Relaxed structures from a DFT study of the Au vacancy at the 1/2⟨110⟩ 60° dislocation in Au (Fm-3m)

They can include metastable forms and reference structures, such as a clean host or a free molecule. Learned potentials proposed many of the starting structures, and made any amorphous part.

The defect in the dipole's cell (Au629), relaxed in PBEsol with the first 429 atoms held:
629
Lattice="43.9403 0 -0.7218 1.2405 28.2963 0.7132 0 0 8.6613" pbc="T T T"
Au 36.045 0.956 -0.277
Au 20.598 1.246 -0.286
Au 27.482 3.318 -0.309
Au 32.586 3.256 -0.284
Au 22.343 3.484 -0.265
Au 42.462 10.467 -0.264
Au 44.093 12.923 -0.321
Au 37.706 3.279 -0.156
Au 29.203 5.614 -0.243
Au 34.266 5.583 -0.192
Au 24.117 5.735 -0.234
Au 30.933 7.942 -0.177
Au 25.957 8.037 -0.189
Au 40.888 8.031 -0.162
Au 37.557 10.347 -0.157
Au 39.202 12.779 -0.186
Au 40.848 15.215 -0.201
Au 42.473 17.647 -0.219
Au 41.219 1.049 -0.068
Au 39.33 5.637 -0.109
Au 35.922 7.942 -0.146
Au 42.842 3.41 -0.025
Au 3.418 10.666 0.269
Au 1.867 8.208 0.388
Au 1.799 15.387 0.369
Au 20.11 27.293 0.397
Au 40.818 26.998 0.543
Au 42.774 22.468 0.58
Au 0.494 5.775 0.713
Au 44.384 24.811 0.692
Au 2.457 1.239 0.805
Au 4.097 3.591 0.917
Au 7.662 1.351 1.085
Au 30.035 3.273 1.136
Au 18.012 1.334 1.193
Au 12.848 1.4 1.218
Au 35.143 3.259 1.212
Au 24.919 3.391 1.15
Au 19.751 3.582 1.217
Au 31.735 5.588 1.218
Au 26.666 5.664 1.198
Au 21.545 5.822 1.233
Au 5.761 5.899 1.224
Au 43.357 8.107 1.224
Au 40.011 10.398 1.245
Au 41.647 12.837 1.196
Au 43.294 15.285 1.17
Au 38.634 0.983 1.28
Au 9.334 3.659 1.262
Au 14.542 3.7 1.284
Au 36.798 5.597 1.295
Au 16.305 5.97 1.303
Au 33.429 7.931 1.283
Au 28.44 7.978 1.257
Au 38.409 7.977 1.301
Au 23.492 8.119 1.263
Au 18.646 8.322 1.307
Au 41.597 20.023 1.274
Au 43.805 1.14 1.448
Au 40.27 3.332 1.357
Au 41.872 5.698 1.374
Au 11.007 5.981 1.366
Au 9.122 8.33 1.445
Au 13.89 8.419 1.369
Au 20.42 10.669 1.357
Au 15.572 10.831 1.417
Au 10.721 10.801 1.496
Au 12.356 13.234 1.533
Au 17.24 13.196 1.471
Au 18.917 15.545 1.533
Au 4.005 22.616 1.545
Au 2.067 27.171 1.468
Au 5.866 10.718 1.619
Au 7.485 13.149 1.627
Au 9.132 15.587 1.625
Au 14.023 15.634 1.564
Au 10.79 18.008 1.618
Au 15.715 18.008 1.606
Au 7.477 20.34 1.625
Au 12.456 20.394 1.639
Au 9.081 22.722 1.625
Au 5.604 24.982 1.56
Au 7.237 27.334 1.633
Au 4.296 8.295 1.67
Au 4.246 15.476 1.737
Au 5.88 17.917 1.686
Au 2.531 20.204 1.712
Au 17.445 20.357 1.665
Au 14.144 22.739 1.703
Au 10.732 25.063 1.705
Au 0.971 10.565 1.813
Au 2.598 13.026 1.765
Au 0.98 17.745 1.847
Au 15.841 25.058 1.786
Au 12.407 27.382 1.825
Au 17.54 27.356 1.858
Au 41.772 24.726 1.986
Au 43.414 27.073 2.108
Au 1.488 3.501 2.22
Au 3.093 5.848 2.314
Au 5.052 1.319 2.366
Au 36.045 0.956 2.61
Au 20.598 1.246 2.601
Au 10.262 1.38 2.627
Au 27.482 3.318 2.578
Au 32.586 3.256 2.603
Au 22.343 3.484 2.622
Au 6.723 3.623 2.591
Au 29.203 5.614 2.644
Au 42.462 10.467 2.623
Au 44.093 12.923 2.566
Au 44.024 20.101 2.555
Au 15.429 1.388 2.66
Au 37.706 3.279 2.731
Au 11.938 3.695 2.737
Au 17.148 3.66 2.698
Au 34.266 5.583 2.695
Au 24.117 5.735 2.653
Au 18.942 5.908 2.709
Au 30.933 7.942 2.711
Au 35.922 7.942 2.741
Au 25.957 8.037 2.698
Au 40.888 8.031 2.725
Au 21.054 8.219 2.725
Au 37.557 10.347 2.73
Au 39.202 12.779 2.701
Au 40.848 15.215 2.687
Au 42.473 17.647 2.668
Au 41.219 1.049 2.819
Au 39.33 5.637 2.779
Au 8.383 5.939 2.796
Au 13.651 5.997 2.784
Au 11.514 8.386 2.846
Au 16.263 8.397 2.781
Au 22.843 10.556 2.78
Au 17.998 10.77 2.828
Au 42.842 3.41 2.863
Au 13.146 10.839 2.897
Au 19.678 13.114 2.891
Au 14.798 13.238 2.943
Au 1.439 22.538 2.922
Au 3.031 24.902 2.941
Au 6.713 8.3 2.967
Au 8.297 10.752 2.992
Au 9.92 13.196 3.019
Au 11.576 15.624 3.033
Au 16.472 15.608 2.99
Au 18.173 17.963 3.049
Au 6.548 22.679 3.028
Au 4.653 27.264 2.984
Au 5.044 13.1 3.134
Au 6.69 15.538 3.118
Au 8.333 17.971 3.086
Au 13.252 18.023 3.052
Au 4.998 20.283 3.091
Au 9.963 20.378 3.069
Au 14.952 20.387 3.098
Au 11.613 22.74 3.112
Au 8.168 25.039 3.072
Au 3.418 10.666 3.156
Au 3.428 17.845 3.199
Au 16.676 22.719 3.165
Au 18.393 25.019 3.232
Au 13.289 25.069 3.204
Au 9.827 27.364 3.191
Au 1.867 8.208 3.275
Au 1.799 15.387 3.256
Au 20.11 27.293 3.284
Au 14.975 27.384 3.3
Au 40.818 26.998 3.43
Au 42.774 22.468 3.467
Au 0.494 5.775 3.6
Au 44.384 24.811 3.579
Au 2.457 1.239 3.692
Au 4.097 3.591 3.804
Au 7.662 1.351 3.972
Au 30.035 3.273 4.023
Au 24.919 3.391 4.037
Au 18.012 1.334 4.08
Au 12.848 1.4 4.105
Au 35.143 3.259 4.099
Au 19.751 3.582 4.104
Au 9.334 3.659 4.149
Au 31.735 5.588 4.105
Au 26.666 5.664 4.085
Au 21.545 5.822 4.12
Au 5.761 5.899 4.111
Au 28.44 7.978 4.144
Au 43.357 8.107 4.111
Au 40.011 10.398 4.132
Au 41.647 12.837 4.083
Au 43.294 15.285 4.057
Au 38.634 0.983 4.167
Au 40.27 3.332 4.244
Au 14.542 3.7 4.171
Au 36.798 5.597 4.182
Au 16.305 5.97 4.191
Au 33.429 7.931 4.17
Au 38.409 7.977 4.188
Au 23.492 8.119 4.15
Au 18.646 8.322 4.194
Au 20.42 10.669 4.245
Au 41.597 20.023 4.161
Au 43.805 1.14 4.335
Au 41.872 5.698 4.261
Au 11.007 5.981 4.253
Au 9.122 8.33 4.332
Au 13.89 8.419 4.257
Au 15.572 10.831 4.304
Au 10.721 10.801 4.383
Au 12.356 13.234 4.42
Au 17.24 13.196 4.358
Au 18.917 15.545 4.42
Au 4.005 22.616 4.433
Au 5.604 24.982 4.447
Au 2.067 27.171 4.355
Au 5.866 10.718 4.506
Au 7.485 13.149 4.514
Au 9.132 15.587 4.512
Au 14.023 15.634 4.451
Au 10.79 18.008 4.505
Au 15.715 18.008 4.493
Au 7.477 20.34 4.512
Au 12.456 20.394 4.526
Au 9.081 22.722 4.512
Au 7.237 27.334 4.52
Au 4.296 8.295 4.557
Au 4.246 15.476 4.624
Au 5.88 17.917 4.573
Au 2.531 20.204 4.599
Au 17.445 20.357 4.552
Au 14.144 22.739 4.59
Au 10.732 25.063 4.592
Au 0.971 10.565 4.7
Au 2.598 13.026 4.652
Au 0.98 17.745 4.734
Au 15.841 25.058 4.673
Au 12.407 27.382 4.712
Au 17.54 27.356 4.746
Au 41.772 24.726 4.873
Au 43.414 27.073 4.996
Au 1.488 3.501 5.107
Au 3.093 5.848 5.201
Au 5.052 1.319 5.253
Au 44.024 20.101 5.442
Au 36.045 0.956 5.497
Au 20.598 1.246 5.488
Au 10.262 1.38 5.514
Au 15.429 1.388 5.547
Au 27.482 3.318 5.465
Au 32.586 3.256 5.49
Au 22.343 3.484 5.51
Au 6.723 3.623 5.478
Au 29.203 5.614 5.531
Au 24.117 5.735 5.54
Au 42.462 10.467 5.51
Au 44.093 12.923 5.453
Au 37.706 3.279 5.618
Au 11.938 3.695 5.624
Au 17.148 3.66 5.586
Au 34.266 5.583 5.582
Au 18.942 5.908 5.596
Au 30.933 7.942 5.598
Au 35.922 7.942 5.628
Au 25.957 8.037 5.586
Au 40.888 8.031 5.612
Au 21.054 8.219 5.612
Au 37.557 10.347 5.617
Au 39.202 12.779 5.588
Au 40.848 15.215 5.574
Au 42.473 17.647 5.555
Au 41.219 1.049 5.706
Au 39.33 5.637 5.666
Au 8.383 5.94 5.683
Au 13.651 5.997 5.671
Au 11.514 8.386 5.733
Au 16.263 8.397 5.668
Au 22.843 10.556 5.667
Au 17.998 10.77 5.715
Au 42.842 3.41 5.75
Au 13.145 10.839 5.784
Au 19.678 13.114 5.778
Au 14.798 13.238 5.83
Au 1.439 22.538 5.809
Au 3.031 24.902 5.828
Au 6.713 8.3 5.855
Au 8.297 10.752 5.879
Au 9.92 13.196 5.906
Au 11.576 15.624 5.92
Au 16.472 15.608 5.877
Au 13.252 18.023 5.939
Au 18.173 17.963 5.936
Au 6.548 22.679 5.916
Au 4.653 27.264 5.871
Au 3.418 10.666 6.043
Au 5.044 13.1 6.021
Au 6.69 15.538 6.005
Au 8.333 17.971 5.973
Au 4.998 20.283 5.978
Au 9.963 20.378 5.956
Au 14.952 20.387 5.985
Au 11.613 22.74 5.999
Au 8.168 25.039 5.959
Au 1.799 15.387 6.143
Au 3.428 17.845 6.086
Au 16.676 22.719 6.052
Au 18.393 25.019 6.119
Au 13.289 25.069 6.091
Au 9.827 27.364 6.078
Au 1.867 8.208 6.162
Au 20.11 27.293 6.171
Au 14.975 27.384 6.187
Au 40.818 26.998 6.317
Au 42.774 22.468 6.354
Au 0.494 5.775 6.487
Au 44.384 24.811 6.466
Au 2.457 1.239 6.579
Au 4.097 3.591 6.692
Au 7.662 1.351 6.859
Au 30.035 3.273 6.91
Au 24.919 3.391 6.925
Au 43.294 15.285 6.944
Au 18.012 1.334 6.968
Au 12.848 1.4 6.992
Au 35.143 3.259 6.987
Au 19.751 3.582 6.991
Au 9.334 3.659 7.037
Au 31.735 5.588 6.992
Au 26.666 5.664 6.973
Au 21.545 5.822 7.007
Au 5.761 5.899 6.998
Au 28.44 7.978 7.031
Au 23.492 8.119 7.038
Au 43.357 8.107 6.999
Au 40.011 10.398 7.019
Au 41.647 12.837 6.971
Au 41.597 20.023 7.048
Au 38.634 0.983 7.053
Au 40.27 3.332 7.131
Au 14.542 3.7 7.058
Au 36.798 5.597 7.069
Au 41.872 5.698 7.149
Au 11.007 5.981 7.14
Au 16.305 5.97 7.078
Au 33.429 7.931 7.057
Au 38.409 7.977 7.075
Au 18.646 8.322 7.081
Au 13.89 8.419 7.144
Au 20.42 10.669 7.131
Au 43.805 1.14 7.223
Au 9.122 8.33 7.219
Au 15.572 10.831 7.191
Au 17.24 13.196 7.245
Au 2.067 27.171 7.242
Au 10.721 10.801 7.27
Au 12.356 13.234 7.307
Au 18.917 15.545 7.307
Au 14.023 15.634 7.338
Au 4.005 22.616 7.32
Au 5.604 24.982 7.334
Au 4.296 8.295 7.444
Au 5.866 10.718 7.393
Au 7.485 13.149 7.402
Au 9.132 15.587 7.399
Au 10.79 18.008 7.392
Au 15.715 18.008 7.38
Au 7.477 20.34 7.399
Au 12.456 20.394 7.413
Au 17.445 20.357 7.439
Au 9.081 22.722 7.399
Au 7.237 27.334 7.407
Au 2.598 13.026 7.539
Au 4.246 15.476 7.511
Au 5.88 17.917 7.461
Au 2.531 20.204 7.486
Au 14.144 22.739 7.477
Au 10.732 25.063 7.479
Au 0.971 10.565 7.586
Au 0.98 17.745 7.621
Au 15.841 25.058 7.56
Au 12.407 27.382 7.599
Au 17.54 27.356 7.633
Au 41.772 24.726 7.76
Au 43.414 27.073 7.883
Au 1.488 3.502 7.994
Au 5.052 1.319 8.14
Au 3.093 5.848 8.088
Au 44.024 20.101 8.33
Au 10.262 1.38 8.401
Au 15.429 1.388 8.434
Au 6.723 3.623 8.365
Au 11.938 3.695 8.511
Au 17.148 3.66 8.472
Au 18.942 5.908 8.483
Au 21.054 8.219 8.499
Au 8.383 5.939 8.569
Au 13.651 5.997 8.558
Au 11.514 8.386 8.62
Au 16.263 8.397 8.555
Au 22.843 10.556 8.554
Au 17.998 10.77 8.602
Au 6.713 8.3 8.741
Au 13.146 10.839 8.671
Au 19.678 13.114 8.665
Au 14.798 13.238 8.717
Au 1.439 22.538 8.695
Au 3.031 24.902 8.715
Au 8.297 10.752 8.766
Au 9.92 13.196 8.793
Au 11.576 15.624 8.807
Au 16.472 15.608 8.764
Au 13.252 18.023 8.826
Au 18.173 17.963 8.823
Au 9.963 20.378 8.843
Au 6.548 22.679 8.802
Au 8.168 25.039 8.846
Au 4.653 27.264 8.757
Au 5.044 13.1 8.908
Au 6.69 15.538 8.892
Au 8.333 17.971 8.86
Au 4.998 20.283 8.865
Au 14.952 20.387 8.872
Au 11.613 22.74 8.886
Au 16.676 22.719 8.939
Au 3.428 17.845 8.973
Au 18.393 25.019 9.006
Au 13.289 25.069 8.977
Au 9.827 27.364 8.965
Au 14.975 27.384 9.074
Au 30.895 0.94 -0.378
Au 25.768 1.041 -0.358
Au 32.637 10.309 -0.127
Au 27.721 10.383 -0.124
Au 29.421 12.745 -0.063
Au 34.316 12.705 -0.105
Au 35.972 15.129 -0.089
Au 37.591 17.572 -0.058
Au 24.542 12.9 -0.035
Au 31.093 15.118 -0.012
Au 26.22 15.251 0.038
Au 32.735 17.511 0.035
Au 39.168 20.022 -0.025
Au 21.357 15.459 0.075
Au 27.926 17.64 0.102
Au 23.067 17.804 0.147
Au 34.328 19.948 0.09
Au 32.193 22.338 0.147
Au 37.487 22.38 0.128
Au 24.9 20.141 0.195
Au 19.942 20.303 0.223
Au 26.955 22.434 0.213
Au 28.748 24.634 0.226
Au 33.922 24.628 0.189
Au 21.763 22.607 0.27
Au 39.146 24.695 0.32
Au 23.534 24.861 0.3
Au 30.44 26.931 0.266
Au 35.604 26.939 0.292
Au 25.281 27.092 0.323
Au 33.463 0.939 1.094
Au 28.333 0.974 1.065
Au 23.188 1.14 1.118
Au 30.175 10.331 1.317
Au 35.099 10.317 1.308
Au 25.277 10.459 1.324
Au 36.76 12.736 1.305
Au 38.407 15.173 1.305
Au 40.022 17.603 1.318
Au 31.868 12.708 1.361
Au 26.981 12.813 1.393
Au 22.112 13.011 1.426
Au 33.534 15.105 1.395
Au 35.163 17.529 1.435
Au 28.656 15.18 1.452
Au 23.789 15.353 1.502
Au 30.311 17.564 1.491
Au 31.894 19.925 1.506
Au 36.742 19.993 1.491
Au 25.494 17.7 1.568
Au 20.625 17.894 1.601
Au 27.353 20.036 1.571
Au 29.578 22.265 1.587
Au 34.856 22.345 1.562
Au 31.311 24.61 1.649
Au 22.426 20.229 1.655
Au 40.108 22.417 1.684
Au 24.337 22.521 1.687
Au 19.213 22.673 1.724
Au 36.532 24.661 1.659
Au 26.129 24.752 1.706
Au 33.015 26.918 1.705
Au 27.868 26.988 1.732
Au 20.956 24.951 1.774
Au 38.205 26.967 1.828
Au 22.692 27.2 1.807
Au 30.896 0.941 2.509
Au 25.766 1.042 2.529
Au 32.637 10.307 2.757
Au 27.72 10.381 2.761
Au 29.42 12.741 2.821
Au 34.315 12.707 2.782
Au 35.971 15.131 2.799
Au 37.587 17.574 2.831
Au 24.542 12.9 2.851
Au 31.093 15.103 2.872
Au 26.219 15.242 2.923
Au 32.73 17.508 2.913
Au 39.166 20.022 2.86
Au 21.355 15.458 2.962
Au 27.902 17.585 2.98
Au 23.063 17.799 3.033
Au 29.639 19.914 3.013
Au 34.334 19.942 2.962
Au 32.208 22.313 3.03
Au 37.483 22.379 3.015
Au 24.873 20.131 3.078
Au 19.94 20.302 3.109
Au 26.94 22.415 3.092
Au 28.727 24.65 3.111
Au 33.92 24.622 3.076
Au 21.762 22.603 3.157
Au 39.144 24.695 3.208
Au 23.533 24.857 3.187
Au 30.439 26.934 3.153
Au 35.602 26.937 3.179
Au 25.281 27.09 3.211
Au 33.464 0.939 3.981
Au 28.332 0.973 3.953
Au 23.187 1.14 4.005
Au 30.174 10.329 4.204
Au 35.099 10.316 4.194
Au 25.275 10.456 4.211
Au 31.869 12.693 4.248
Au 36.759 12.735 4.192
Au 38.407 15.173 4.191
Au 40.022 17.604 4.205
Au 26.976 12.801 4.281
Au 22.111 13.009 4.314
Au 28.651 15.147 4.345
Au 33.532 15.103 4.281
Au 35.155 17.531 4.323
Au 23.787 15.348 4.389
Au 30.318 17.492 4.402
Au 31.991 19.902 4.45
Au 36.744 19.992 4.377
Au 25.486 17.685 4.459
Au 20.626 17.893 4.489
Au 27.27 20.018 4.501
Au 22.416 20.226 4.549
Au 29.555 22.334 4.506
Au 34.851 22.335 4.451
Au 31.318 24.613 4.53
Au 36.529 24.657 4.545
Au 40.108 22.417 4.57
Au 24.333 22.516 4.575
Au 19.212 22.673 4.611
Au 26.131 24.745 4.592
Au 33.016 26.92 4.592
Au 27.863 26.992 4.623
Au 20.956 24.951 4.66
Au 38.204 26.966 4.715
Au 22.692 27.2 4.693
Au 30.895 0.94 5.396
Au 25.766 1.042 5.419
Au 32.637 10.305 5.647
Au 27.72 10.378 5.65
Au 29.42 12.733 5.712
Au 34.315 12.706 5.669
Au 24.542 12.9 5.74
Au 35.97 15.13 5.684
Au 37.587 17.573 5.715
Au 39.166 20.023 5.749
Au 31.095 15.091 5.759
Au 26.219 15.242 5.814
Au 32.733 17.5 5.817
Au 21.356 15.459 5.85
Au 27.903 17.585 5.883
Au 23.066 17.802 5.924
Au 29.638 19.913 5.932
Au 34.345 19.939 5.874
Au 32.205 22.314 5.924
Au 37.481 22.378 5.901
Au 24.884 20.137 5.981
Au 19.939 20.303 6
Au 26.934 22.416 5.989
Au 21.762 22.605 6.044
Au 28.729 24.639 6.008
Au 33.919 24.622 5.963
Au 30.437 26.932 6.04
Au 39.145 24.694 6.095
Au 23.533 24.858 6.073
Au 35.602 26.937 6.066
Au 25.281 27.09 6.096
Au 28.333 0.973 6.84
Au 33.463 0.939 6.867
Au 23.188 1.139 6.891
Au 30.175 10.328 7.093
Au 35.099 10.316 7.082
Au 25.277 10.459 7.098
Au 31.868 12.702 7.139
Au 36.759 12.735 7.079
Au 38.406 15.172 7.078
Au 40.022 17.604 7.091
Au 26.979 12.81 7.169
Au 22.112 13.012 7.201
Au 33.533 15.1 7.171
Au 28.655 15.167 7.236
Au 35.163 17.527 7.212
Au 23.791 15.355 7.277
Au 30.315 17.541 7.308
Au 36.745 19.992 7.27
Au 34.857 22.343 7.339
Au 25.498 17.705 7.351
Au 20.626 17.895 7.377
Au 31.906 19.925 7.388
Au 27.376 20.05 7.438
Au 22.428 20.23 7.435
Au 29.576 22.245 7.431
Au 31.306 24.608 7.412
Au 36.532 24.66 7.432
Au 40.108 22.416 7.456
Au 24.335 22.524 7.466
Au 19.213 22.673 7.498
Au 26.128 24.753 7.48
Au 20.956 24.951 7.548
Au 33.013 26.918 7.478
Au 27.87 26.984 7.508
Au 38.205 26.967 7.601
Au 22.692 27.201 7.58
